r2SCAN+U shifted to the HSE06 gap run on Cr3Ti3Nb2O16 (P1) finished: computed onset above band gap = 0.02 eV, onset of direct absorption at 10 per μm = 4.32 eV, direct absorption at 589 nm = 8.1 per μm, efficiency of an ideal solar cell 0.5 μm thick by direct absorption = 21.8 %
r2SCAN+rVV10 shifted to the HSE06 gap run on Cs2Rb5O2Cl3 (I4/mmm, no. 139) finished: computed onset above band gap = 0.27 eV, onset of direct absorption at 10 per μm = 5.67 eV, direct absorption at 589 nm = 0.44 per μm, efficiency of an ideal solar cell 0.5 μm thick by direct absorption = 13.7 %
r2SCAN shifted to the HSE06 gap run on chalcopyrite BeGeP2 finished: computed onset above band gap = 1.26 eV, onset of direct absorption at 10 per μm = 3.25 eV, direct absorption at 589 nm = 0.00 per μm, efficiency of an ideal solar cell 0.5 μm thick by direct absorption = 3.6 %
r2SCAN shifted to the HSE06 gap run on Ca3CrN3 (Cmcm, no. 63) finished: computed onset above band gap = 0.07 eV, onset of direct absorption at 10 per μm = 2.08 eV, direct absorption at 589 nm = 11 per μm, efficiency of an ideal solar cell 0.5 μm thick by direct absorption = 27.1 %
r2SCAN+U shifted to the HSE06 gap run on ZnMn4O8 (R-3m, no. 166) finished: computed onset above band gap = 0.48 eV, onset of direct absorption at 10 per μm = 2.28 eV, direct absorption at 589 nm = 2.8 per μm, efficiency of an ideal solar cell 0.5 μm thick by direct absorption = 19.2 %
r2SCAN shifted to the HSE06 gap run on ZnPbP14 (Pnma, no. 62) finished: computed onset above band gap = 0.33 eV, onset of direct absorption at 10 per μm = 2.68 eV, direct absorption at 589 nm = 0.23 per μm, efficiency of an ideal solar cell 0.5 μm thick by direct absorption = 15.7 %
r2SCAN+rVV10 shifted to the HSE06 gap run on Cs2Au2Se3 (C2/c) finished: computed onset above band gap = 0.27 eV, onset of direct absorption at 10 per μm = 2.72 eV, direct absorption at 589 nm = 0.00 per μm, efficiency of an ideal solar cell 0.5 μm thick by direct absorption = 14.4 %
r2SCAN+U shifted to the HSE06 gap run on Cs2KWF6 (R-3m, no. 166) finished: computed onset above band gap = 2.18 eV, onset of direct absorption at 10 per μm = 8.02 eV, direct absorption at 589 nm = 0.00 per μm, efficiency of an ideal solar cell 0.5 μm thick by direct absorption = 0.0 %
r2SCAN+U shifted to the HSE06 gap run on Ca3V10O25 (P1, no. 1) finished: computed onset above band gap = 0.00 eV, onset of direct absorption at 10 per μm = 1.80 eV, direct absorption at 589 nm = 8.3 per μm, efficiency of an ideal solar cell 0.5 μm thick by direct absorption = 28.0 %
r2SCAN shifted to the HSE06 gap run on AgIrS2 (P2_1/m, no. 11) finished: computed onset above band gap = 0.30 eV, onset of direct absorption at 10 per μm = 2.33 eV, direct absorption at 589 nm = 1.3 per μm, efficiency of an ideal solar cell 0.5 μm thick by direct absorption = 17.0 %
r2SCAN shifted to the HSE06 gap run on FrRb2PtO4 (Immm, no. 71) finished: computed onset above band gap = 0.06 eV, onset of direct absorption at 10 per μm = 2.42 eV, direct absorption at 589 nm = 0.00 per μm, efficiency of an ideal solar cell 0.5 μm thick by direct absorption = 13.1 %
r2SCAN+rVV10 shifted to the HSE06 gap run on Sr2InAlTe5 (Cmc2_1, no. 36) finished: computed onset above band gap = 0.31 eV, onset of direct absorption at 10 per μm = 1.89 eV, direct absorption at 589 nm = 12 per μm, efficiency of an ideal solar cell 0.5 μm thick by direct absorption = 24.0 %